First-principles data

Task: estimate the HSE06 on r²SCAN geometries result for interstitial Ca in the core of the full 60° dislocation of cubic Si [Fd-3m] (Burgers vector 1/2⟨110⟩, line along ⟨110⟩, glide plane (111), core structure: glide set, with a 5/7 ring and its core atoms paired along the line, one defect per 15.4 Å of line) (remark: the same calculation in r2SCAN missed its lab check).
Answer: binding energy to the dislocation (positive if they attract, Fermi level 0.23 eV above the valence band) 2.83 eV and binding energy to the dislocation (positive if they attract, Fermi level 0.73 eV above the valence band) 2.83 eV

Task: estimate the HSE06 on r²SCAN geometries result for substitutional Ge on the As site at the As-core 90° Shockley partial in cubic BAs [F-43m] (Burgers vector 1/6⟨112⟩, line along ⟨110⟩, glide plane (111), core structure: glide set, with the double-period reconstruction, one defect per 13.5 Å of line) (remark: the same calculation in r2SCAN missed its lab check in Si; the clean core has a lower form, which was corrected for; includes the potential of a charged line, which depends on the cell).
Answer: binding energy to the dislocation (positive if they attract, charge -1) 1.22 eV

Q: What does DFT-r2SCAN give for H_i at the threading screw dislocation (b = c) in hexagonal AlN [P63mc] (b = [0001], line direction [0001], lowest-energy core found, one defect every 10.0 Å along the line) (remark: this method missed its lab check in Si)?
A: The binding energy to the dislocation (positive if they attract, charge +1) is 2.38 eV, the binding energy to the dislocation (positive if they attract, charge 0) is 3.13 eV and the binding energy to the dislocation (positive if they attract, charge -1) is 2.49 eV.

Task: estimate the HSE06 on r²SCAN geometries result for Sn_In at the P core of the 30° Shockley partial dislocation in cubic InP [F-43m] (Burgers vector 1/6⟨112⟩, line along ⟨110⟩, glide plane (111), core structure: glide set, with its core atoms paired along the line, one defect per 16.7 Å of line) (remark: the same calculation in r2SCAN missed its lab check in Si; includes the potential of a charged line, which depends on the cell).
Answer: binding energy to the dislocation (positive if they attract, Fermi level 0.55 eV above the valence band) 0.02 eV and binding energy to the dislocation (positive if they attract, Fermi level 1.29 eV above the valence band) 0.53 eV